DFT results

Task: estimate the optB88-vdW result for Cd3HgS2Se2 (space group R3m) (+3% biaxial strain in the (10-10) plane).
Answer: average volume per atom 29.1 Å^3/atom

Q: What does r²SCAN+SOC give for CuMoNbTi (space group F-43m) ((001)-plane biaxial strain: +0.5%)?
A: The average volume per atom is 15.6 Å^3/atom.

Task: estimate the HSEsol result for CrY2N (space group C2/m).
Answer: average volume per atom 20.2 Å^3/atom

Task: estimate the Stillinger-Weber (force field) result for Hg4Cd2Se3S3 (space group P1).
Answer: average volume per atom 26.5 Å^3/atom

Task: estimate the r²SCAN+SOC result for TiZrSi2 (space group Amm2).
Answer: average volume per atom 16.3 Å^3/atom

Task: estimate the HSE06 result for AuRb2Br3Cl (space group Amm2).
Answer: average volume per atom 37.8 Å^3/atom

Q: What does PET-OMAD-S (machine-learned potential) give for Bi6Ag3PtNi2 (space group R-3) ((0001)-plane biaxial strain: -1%)?
A: The average volume per atom is 22.4 Å^3/atom.

Q: What does HSE06 give for ZnSr4 (space group I4/m)?
A: The average volume per atom is 46.0 Å^3/atom.